Calculated properties

cesium nickel fluoride (CsNi3F12) [P-3]; r2SCAN+U; density 3.95 g/cm³; energy above competing phases 27 meV/atom
barium lanthanum copper oxide (Ba2LaCu3O6) [P4/mmm]; DFT (r2SCAN); density 6.36 g/cm³; energy above competing phases -22 meV/atom; cohesive energy 5.16 eV/atom; states at Fermi level 0.15 per eV per atom